Calculated properties

ordered CdHf0.5Ti0.5O3 [R3] / WC / me* 0.68 mₑ